First-principles data

Q: What does r²SCAN+rVV10 give for monoclinic CaCl8Pu2Rb in P2/m?
A: The magnitude of the Pu spin magnetic moment with spin-orbit coupling is 4.94 μ_B and the total spin moment (SOC included) is 10.72 μB per formula unit.

Q: What does r²SCAN+rVV10 give for monoclinic AcCeSe4Tl2 in P2/m?
A: The volume magnetization μ0M is 0.045 T.

Task: estimate the r²SCAN+rVV10 result for monoclinic Pb2Se3Tl2 in C2/m.
Answer: n(Tl 6s) per atom summed over filled states 1.8, band center ε_6s − E_VBM of occupied Tl states -5.06 eV, n(Tl 6p) per atom summed over filled states 1.2, n(Pb 6s) per atom summed over filled states 1.9, band center ε_6s − E_VBM of occupied Pb states -7.68 eV and n(Pb 6p) per atom summed over filled states 1.7

Q: What does r2SCAN give for ZrWB2 in Amm2?
A: The ε″ (interband, 3 eV) is 14 and the ε″ (interband, 5 eV) is 17.

Task: estimate the r2SCAN result for tetragonal Cu4HfSi2 in P42/mnm (remark: metallic, and in good metals electrons carry most of the heat).
Answer: B/G 2.28, longitudinal sound velocity vL 5.42 km/s, sound velocity vT (shear mode) 2.85 km/s, average speed of sound 3.18 km/s, Debye temperature (ΘD) 401 K and κL,min 1.1 W/m·K

Q: What does HSE06 give for rhombohedral CaZrO3 (calcium zirconate) in R-3?
A: The computed direct band gap is 6.56 eV and the computed band-gap energy (incl. SOC) is 6.53 eV.

Q: What does r2SCAN give for monoclinic Ca3PtZn in P21/c?
A: The principal EFG component Vzz at the Zn site is -5.38 ×10²¹ V/m², the Zn quadrupolar asymmetry parameter ηQ is 0.29, the Zn NQCC (absolute value) is 15.9 MHz and the highest nuclear quadrupole resonance frequency of zinc is 4.68 MHz.

Q: What does HSE06 give for monoclinic F7NbSr in P21/m?
A: The computed direct band gap is 6.96 eV and the computed band-gap energy (incl. SOC) is 6.88 eV.